Simulation summary

Within LDA on r2SCAN+rVV10 geometries, a free-standing (011) film of 8 cation layers cut from polar orthorhombic (Pca21) Hf0.5Zr0.5O2 (polar axis c, Hf and Zr in alternate planes, with 2 × (OH⁻ added on the positive face and H⁺ added on the negative face) per 37 Å² cell) (remark: not checked against measurements; includes the effect of the field from its faces' net charge; rough, as the bare film leaves this phase) is found to have an energy of reaction of the pristine film with H2O, per charge pair formed on its faces (negative if exothermic) of -1.290 eV.
Within one-shot HSE06 on r2SCAN+rVV10 orbitals and geometries, a free-standing (111) film of 5 cation layers cut from rhombohedral (R3) HfO2 (indexed on a 5.1 × 5.1 × 5.1 Å cell, 1×2 cell, with 1 × (O²⁻ added on the positive face and O²⁻ taken off on the negative face) per 88 Å² cell, faces named by its polarization as cut) (remark: not checked against measurements; the film left that phase as it relaxed, and what it became depends on the search; rough, as the bare film leaves this phase) is found to have an energy change relative to the bare film per pair of surface charges added (negative = favorable) of -0.734 eV.
a freestanding ZrO2 membrane with (011) faces and 8 cation layers, derived from the polar oIII polymorph (Pca2_1) (polar axis c, with 1 × (O added as a peroxide) on each face per 38 Å² cell, faces named by its polarization as cut) was studied in one-shot HSE06 on r2SCAN+rVV10 orbitals and geometries (remark: not checked against measurements; the film left that phase as it relaxed, and what it became depends on the search; rough, as the bare film leaves this phase), where its peroxide formation energy per added O, referenced to the clean slab and O2 (negative = exothermic) equals 0.285 eV.
Within r2SCAN+rVV10, a free-standing wurtzite (P6_3mc) GaN(0001) slab with 4 cation layers (2×2 cell, with 1 × (N³⁻ added on the positive face and N³⁻ taken off on the negative face) per 35 Å² cell) (remark: not checked against measurements; unsure, as the film's gap is nearly or fully closed in r2SCAN+rVV10; rough, as the bare film leaves this phase) is found to have an energy change relative to the bare film per pair of surface charges added (negative = favorable) of 1.489 eV.